First-principles data

With PET-OMat-S (machine-learned potential), we obtain for Ca2H3Br (P-3m1) (+1.6% uniaxial strain along [0001]) a strain energy of 1.037 meV atom⁻¹ and a σ_uniaxial (tensile > 0) of 1.391 GPa.
With PET-OMAD-S (machine-learned potential), we obtain for ordered YP₀.₈Sb₀.₂ (R-3m) (-3% (10-10) biaxial strain) a strain energy of 21.04 meV atom⁻¹ and a ⟨σ∥⟩ (tension positive) of -4.960 GPa.
Calculations on ordered Hg₀.₆Zn₀.₄S (R3m) (+1% (11-20) biaxial strain) with DFT (PBEsol) yield a strain energy of 1.400 meV atom⁻¹ and a ⟨σ∥⟩ (tension positive) of 1.049 GPa.
Calculations on GeN₂Ti₄ (Cmcm) ([100] axis strained uniaxially by +1.5%) with PET-OMat-S (machine-learned potential) yield a strain energy of 1.185 meV atom⁻¹ and a σ_uniaxial (tensile > 0) of 2.369 GPa.
Calculations on Ag₅Cl₄F (I4/mmm) (under biaxial strain of +2.4% in the (001) plane, other dimensions fixed) with GFN1-xTB (tight binding) yield a strain energy of 8.978 meV atom⁻¹ and a ⟨σ∥⟩ (tension positive) of 2.529 GPa.
Calculations on Al₂CuTi₂ (I4mm) (+1% (001) biaxial strain) with EAM (force field) yield a strain energy of 0.719 meV atom⁻¹ and a ⟨σ∥⟩ (tension positive) of 0.652 GPa.
Calculations on B₈HfNb₄Ta (C2/m) (under biaxial strain of +2.25% in the (001) plane, other dimensions fixed) with PET-MAD-S 1.6 (machine-learned potential) yield a strain energy of 19.05 meV atom⁻¹ and a ⟨σ∥⟩ (tension positive) of 12.46 GPa.
With GFN1-xTB (tight binding), we obtain for C₃TaTi₃ (Cmcm) (+1.6% (010) biaxial strain) a strain energy of 7.668 meV atom⁻¹ and a ⟨σ∥⟩ (tension positive) of 7.018 GPa.